Calculated properties

Calculations on H₂ on Ru(101̄5) precovered with C7H11 (2,4-dimethylpentadienyl) at 1.8 per nm² (1.69 nm² cell, dmpd: 2,4-dimethylpentadienyl) with rev-vdW-DF2 (remark: an adsorbed state may be short-lived; it may split as it lands) yield a Bader net charge Q_ads of -0.13 e, a change in work function due to adsorption of -0.03 eV and a highest harmonic vibrational frequency of the adsorbate of 2042 cm^-1.

Calculations on CH₂OH on Ir(211) with 1.6 hfac nm⁻² preadsorbed (1.82 nm² cell, hfac: hexafluoroacetylacetonate) with rev-vdW-DF2 yield a Bader net charge Q_ads of -0.04 e, a change in work function due to adsorption of -0.36 eV and a highest harmonic vibrational frequency of the adsorbate of 3607 cm^-1.

With rev-vdW-DF2, we obtain for SiH₃CH₃ adsorbate on tetragonal WSi₂(112) (Si termination) precovered with N(CH₃)₂ at 4.0 nm⁻² (1.24 nm² cell) a Bader net charge Q_ads of 0.00 e, a change in work function due to adsorption of -0.07 eV and a highest harmonic vibrational frequency of the adsorbate of 3025 cm^-1.

With rev-vdW-DF2, we obtain for N2H4 adsorbed on Rh(111) precovered with 11.9 F per nm² (1.01 nm² cell) a Bader net charge Q_ads of 0.65 e, a change in work function due to adsorption of -1.03 eV and a highest harmonic vibrational frequency of the adsorbate of 3317 cm^-1.

Calculations on (CH₃)₃CNH₂ adsorbed on the Mo(110) surface precovered with 10.7 × 10^14 F atoms/cm² (1.12 nm² cell) with rev-vdW-DF2 (remark: the layer rearranges into a higher form than its reference, and a lower one may exist; the layer has a lower arrangement that the search missed) yield a Bader net charge Q_ads of 0.17 e, a change in work function due to adsorption of -0.75 eV and a highest harmonic vibrational frequency of the adsorbate of 3329 cm^-1.

Calculations on SiH₂I₂/Si(111):Cl, with each top-layer Si bonded to a single Cl (coverage 0.87 per nm², intact) with r2SCAN+rVV10 yield a sum of the net atomic Bader charges over the adsorbate of 0.03 e and an adsorption-induced vacuum level shift of -0.01 eV.

Calculations on Ta((CH3)3CN)(N(CH3)2) adsorbed on Al-terminated Al3Ta(110) precovered with 17.2 Al per nm² (1.4 nm² cell) with rev-vdW-DF2 (remark: the surface itself rearranges) yield a Bader net charge Q_ads of -1.65 e, a change in work function due to adsorption of -0.79 eV and a highest harmonic vibrational frequency of the adsorbate of 3020 cm^-1.